Computed values

Formula & Case & Functional & Remark & Result \\
\hline
reaction Ti(CH3)2Cp2(g) + 7/2 [Al(N(CH3)2)3]2(g) → Al3Ti(s) + 2 Al(N(CH3)2)2(CH3)(g) + 2 AlCp(g) + 17 CH3NCH2(g) + 17/2 H2(g) & - & ωB97M(2) with measured sublimation enthalpies and rev-vdW-DF2's formation energy of the solid & the same calculation in ωB97M-V missed its lab check & reaction enthalpy at 298 K 32.27 eV \\
electron-impact ion-pair formation from gas-phase CHCl$_2$I giving CCl$_2$I⁺ and H⁻ & - & ωB97M-V//ωB97X-D3(BJ) & not checked against measurements & thermochemical threshold at 0 K 10.93 eV \\
amorphous InGaZnO$_4$ with an amorphous SiO$_2$ overlayer (model #2) & Zn atom (bonded to 4 O at 1.87 to 2.27 Å; 0.8 Å into the amorphous InGaZnO4 from the interface) in a stack & HSE06 ΔSCF & atoms' shifts narrowly missed their lab check; one small model of the interface & ΔBE(Zn 2p) vs. the amorphous InGaZnO$_4$ interior mean 0.45 eV \\
α-cristobalite SiO2(101) with 4.9 single silanols per nm² & band of the Si-O stretch of O bonded to Hf and Si (mixed with the Hf-O stretch of O bonded to Hf and Si; one mode per cell) at the reacting site before the step O-HfCl3* + H2O → O-HfCl2(OH)* + HCl (earlier: HfCl4 binds at O-H and loses Cl as HCl), 1.6 nm² cell & DFT-PBEsol & such values missed their lab check in r2SCAN+rVV10 & harmonic frequency 1008 1/cm \\
the aqueous cleavage of the Ge-F bond of [GeF5-F]²⁻ by water (helped by HF) & 3 further explicit waters, etchant at 1 mol/L, an alternative to the lowest path found, dissociative path & ωB97M-V/SMD//B3LYP-D4 & this method missed its lab check; continuum solvation is poor at so high a charge & ΔG‡(25 °C, largest rise from reactants or any earlier minimum) 85.5 kJ mol⁻¹ \\
gas-phase reaction Sn(tfac)2 → Sn(tfac) + tfac & tfac: trifluoroacetylacetonato & ωB97M-V//PBE0-D3(BJ) & not checked against measurements & bond dissociation energy at 298 K (as an enthalpy) 372.1 kJ mol⁻¹; Gibbs free energy of reaction at 298 K and 1 bar 304 kJ mol⁻¹; Gibbs free energy of reaction at 500 K and 1 bar 257 kJ mol⁻¹; Gibbs free energy of reaction at 700 K and 1 bar 209 kJ mol⁻¹ \\
amorphous In-Ga-Zn oxide (In:Ga:Zn = 1:3:6) & O atom (bonded to 1 Ga and 3 Zn; 2.62 Å from the defect) at interstitial H (charge -1; as H on metal; nearest metals Zn at 1.6 Å, Ga at 2.4 Å, Zn at 2.8 Å, Zn at 2.9 Å and Zn at 3.0 Å) & LAK on r2SCAN geometries & such values missed their lab check; a learned potential made the glass; usually not the lowest form at this charge; the sign means little, as η is near 1 & C_Q(¹⁷O) -2.93 MHz \\
Si–O bond cleavage in Si(OH)$_3$-OB(OH)$_2$ (a borosilicate glass cluster model) by HF$_2$⁻ in aqueous solution & with 3 extra explicit water molecules and 1 M etchant, via an associative route & PBE0-D3(BJ)/SMD//B3LYP-D4 & this method missed its lab check & Gibbs free energy of the reactant complex relative to the separated reactants at 25 °C 1.3 kJ mol⁻¹; ΔG$_{TS1}$ relative to the sum of the isolated reactants (Si–F bond making, T = 25 °C) 36.6 kJ mol⁻¹; G(first intermediate, adduct) − G(separated reactants) at 25 °C 21.6 kJ mol⁻¹; relative Gibbs energy of TS2 (hydrogen transfer, 25 °C, separated reactants as zero) 35.2 kJ mol⁻¹; Gibbs free energy change from the separated reactants to the second intermediate, an adduct, at 25 °C 30.1 kJ mol⁻¹; ΔG‡ for Si-O bond cleavage via TS3 measured from the separated reactants at 25 °C 39.6 kJ mol⁻¹ \\
HfO$_2$ in the tetragonal P42/nmc structure with Gd replacing 12.5% of the cations, charge-balanced by vacancies on 3.12% of the O sites & film constrained in plane to the (111) net of the polar phase, biaxially strained by +2%, own lowest-energy orientation, alloy modeled by one Hf$_{28}$Gd$_4$O$_{62}$ SQS & DFT (r2SCAN) & not checked against measurements; the tetragonal cell is distorted, and is tetragonal only on average & ε$_∞$ (mean) 4.60 \\
SiH$_3$N(CH$_3$)$_2$* on the Si-terminated RhSi(011) surface (MnP structure type, axes b < a < c) & - & optB88-vdW//rev-vdW-DF2 & the same calculation in rev-vdW-DF2 missed its lab check; some starts fell apart, so it may be short-lived & adsorption energy, with more negative values meaning stronger binding -1.70 eV; reaction energy of formation from gaseous CH$_4$, NH$_3$, SiH$_4$ and H$_2$ -0.12 eV \\
HCO* on O-precovered Mo(110), 10.7 O nm⁻² & simulation cell of 1.12 nm² in the surface plane & rev-vdW-DF2 & the layer has a lower arrangement that the search missed & Bader charge on the adsorbate (net) -0.97 e; Δφ on adsorption 0.01 eV; highest harmonic vibrational frequency of the adsorbate 2959 1/cm \\
gas-phase electron-impact dissociative ionization SnOI$_2$ + e⁻ → SnOI⁺ (rearranged) + I + 2e⁻ & - & B2GP-PLYP-D3(BJ)//ωB97X-D3(BJ) & not checked against measurements & thermochemical threshold at 0 K 9.49 eV \\
H-terminated Si(111) with one H per top-layer Si atom & etch step H(g) → H (on the site's own Si), with the surface's Si-Si (the named bond) parted, which frees SiH2(OH)2 (the first reaction of H• near the Si-Si back bond of (*Si)SiH(OH)2), lateral cell area of 1.15 nm² & transition-state theory on HSE06-D3(BJ)//r2SCAN+rVV10 with a ωB97M-V cluster correction & r2SCAN+rVV10 missed its lab check on barriers; another bond may react more easily; semilocal DFT tends to lower or remove radicals' barriers & lg(r/s⁻¹) per free surface site at 25 °C, starting from the gas at a pressure of 1 Torr -1.1; lg(r/s⁻¹) per free surface site at 250 °C, starting from the gas at a pressure of 1 Torr 1.4; lg(r/s⁻¹) per free surface site at 600 °C, starting from the gas at a pressure of 1 Torr 2.7 \\
C on Si's site near the interface of nitrided SiO2 on the polar faces of 4H-SiC & 5.8 Å into the 4H-SiC from interface 1, the Si face, (0001), of 4H-SiC against nitrided SiO2, at a site bonded to 4 C & hybrid DFT (HSE06) & one site in one model; one charge is only metastable; this method missed its lab check; includes rebonding & mass-weighted displacement ΔQ between charge states 0 and -2 4.5 amu^½ Å \\
($\bar{2}$ 2 0 5)/($\bar{1}$ 1 0 1) asymmetric grain boundary (25°) in hcp Ru & - & DFT (r2SCAN) & not checked against measurements & γ$_{GB}$ 1.49 J/m² \\
an isolated pair of neutral Y and Ta atoms & lowest electronic state found, head-on collision, by centre-of-mass energy & scalar-relativistic PBE0 & not checked against measurements & internuclear separation at closest approach for E = 300 eV 0.936 angstrom; internuclear separation at closest approach for E = 1000 eV 0.695 angstrom; internuclear separation at closest approach for E = 3000 eV 0.514 angstrom \\
gas-phase reaction Ag(hfac)(PMe3) → Ag(hfac) + PMe3 & hfac: hexafluoroacetylacetonato & a collision-limit estimate on ωB97M(2)//PBE0-D3(BJ) & not checked against measurements & upper bound on log10(k∞/s⁻¹) at 200 °C -1.1; upper bound on log10(k∞/s⁻¹) at 300 °C 2.2; upper bound on log10(k∞/s⁻¹) at 400 °C 4.6 \\
protonolysis channel of the gas-phase WF$_6$ + CH$_3$CH(CH$_3$)OH reaction leading to W(CH$_3$CH(CH$_3$)O)F$_5$ + HF & - & r2SCAN-D4//ωB97X-D3(BJ) & the same calculation in ωB97M-V missed its lab check on activation energies & enthalpy of activation at 298 K (singlet pathway, from separated reactants) 36.9 kJ mol⁻¹ \\
Σ5 (210)[001] symmetric tilt grain boundary in fcc Cu & pulled perpendicular to the grain boundary at fixed cross-section and 0 K, 30-site bicrystal cell, 3.6 Å across at minimum, grains 12 Å thick, energy cutoff of 450 eV & DFT-PBEsol & not checked against measurements; usually a few % past an instability & maximum normal stress in a first-principles tensile test 21.4 GPa \\
bare TiN(100) & Xe atom (bonded to Ti of the surface) of reacted XeF2 (split into Xe (on Ti) and 2 × F (on Ti)), coverage 0.86 per nm² & RPBE ΔSCF on r2SCAN+rVV10 geometries & its lab check passed, but had no case like this; other products may be lower; the hole is probably overscreened in this small cell & E$_B$(Xe 3d5/2) (E$_F$ = 0, calibrated to one experimental line) 671.38 eV \\
amorphous gallium-zinc oxide (1:5 Ga:Zn) & hydroxyl's H at interstitial H (charge -1; with two electrons trapped on metals) & LAK on r2SCAN geometries & such values missed their lab check, which had only other elements; a learned potential made the glass; some sites may ionize in a larger cell; most sites include a lasting rearrangement of the glass; most sites are probably less stable than at charge +1 & ²H C_Q magnitude (mean of 8 sites) 0.236 MHz; min abs(C_Q) for ²H over 8 sites 0.153 MHz; ²H quadrupole coupling e²qQ/h (C_Q), largest magnitude among 8 sites 0.288 MHz; 1σ scatter of absolute ²H C_Q values over 8 sites 0.042 MHz \\
sapphire (Al$_2$O$_3$) & carbon substitutional on aluminum (C$_\text{Al}$), charge state 0, 1 unpaired spin, C displaced from the lattice site, defect density 1e20 cm⁻³ & PBEsol (partly with r2SCAN force constants) + T-matrix and Boltzmann transport & the same calculation in r2SCAN missed its lab check; leaves out scattering by the defect's spin or reorientation & average phonon-defect scattering rate at 2 THz due to force-constant changes only 0.54 ns⁻¹; average phonon-defect scattering rate at 3 THz due to force-constant changes only 2.9 ns⁻¹; average phonon-defect scattering rate at 4 THz due to force-constant changes only 11 ns⁻¹; average phonon-defect scattering rate at 6 THz due to force-constant changes only 110 ns⁻¹; average phonon-defect scattering rate at 8 THz due to force-constant changes only 140 ns⁻¹; average phonon-defect scattering rate at 12 THz due to force-constant changes only 170 ns⁻¹ \\
Ruddlesden-Popper phase Sr$_3$Ti$_2$O$_7$ & film with -0.5% equibiaxial strain in the (001) plane, I4/mmm symmetry, Ruddlesden-Popper prototype cell axes, a ≤ b & PBEsol on r2SCAN+rVV10 geometries & not checked against measurements & average Born effective charge of O along the a axis -3.09 e; mean Born effective charge Z*$_{bb}$ of O -3.09 e; mean cc component of the Born effective charge tensor of O -2.80 e \\
bare (110) face of tungsten & reaction Zr(NMe2)4 → C8H23N4Zr* + H* (by C-H scission; Zr(NMe2)4 = tetrakis(dimethylamido)zirconium) at a full inhibitor layer of bis(dimethylamino)dimethylsilane (bound by SiMe2(NMe2)2 → SiC4H12N* + C2H6N*; 1.3 per nm²), A = 1.48 nm², P = 10 Pa & transition-state theory on r2SCAN+rVV10 & not checked against measurements; with estimated vibrations & Arrhenius activation energy of the surface reaction starting from the adsorbed state at 250 °C 1.30 eV; log₁₀ of the Arrhenius prefactor for the surface reaction starting from the adsorbed state, in s⁻¹, at 250 °C 8.0; log10 of the rate constant from the adsorbed state in s⁻¹ at 250 °C -4.6; log10 of the reactive sticking probability at 250 °C -17.0 \\